Calculated properties

- diamond cubic Si (Fd-3m), In on Si's site next to interstitial Co, charge 0, spin 1, about C3v symmetry, nucleus: Si with 4 Si at 2.33 to 2.39 Å and 1 Co at 2.46 Å, 2.46 Å from the atom with the most spin, mean of 3 alike: DD-PBE0 on HSE06 geometries (remark: the isotropic part lacks core polarization) ²⁹Si isotropic hyperfine coupling constant -4.32 MHz, ²⁹Si dipolar hyperfine coupling T (A∥ = a_iso + 2T) 1.03 MHz
- α-cristobalite SiO2(101) with 4.9 single silanols per nm², etch step (*O)3Si(OH) + HF(g) + NH3(g) → (*O)3SiF + H2O(g) + NH3(g) (HF replacing OH, with NH3 as the proton's relay), 1.63 nm² cell: rev-vdW-DF2//r2SCAN+rVV10 (remark: not checked against measurements) reaction energy at infinite separation of both reactants and products -0.30 eV, energy of reaction from the isolated reactants to the adsorbed products, without desorption -1.29 eV, ΔE_des for both gaseous products 0.99 eV
- monoclinic (P21/c) HfO2 with Er on 6.25% of the cation sites and compensating vacancies on 1.56% of the O sites, clamped to the polar phase's (001) plane at -2% biaxial strain, in its own lowest orientation, one quasi-random Hf30Er2O63 cell: HSE06 on r2SCAN+rVV10 geometries (remark: not checked against measurements; 4f levels left out) energy of the highest filled state with respect to the polar Pca2_1 film's, with the anions as the alignment reference -0.10 eV, conduction band minimum relative to that of the polar Pca21 film (aligned at the anions) 0.32 eV
- AlN(0001), with three F for every four top Al atoms, surface Al atom (bonded to 3 N and F; 1.8 Å below the adsorbate-free surface's top heavy atom; one of 2 alike) beside intact adsorbed PH3, coverage 1.00 per nm²: r2SCAN on r2SCAN+rVV10 geometries (remark: the slab has an unscreened polarization field; a bond of the surface opens) Q_Bader of Al (ground state) 2.42 e, Bader charge of Al with the core hole (hole charge included) 2.67 e, peak-to-peak variation of the initial-state aluminum 2p3/2 shift among like atoms 0.12 eV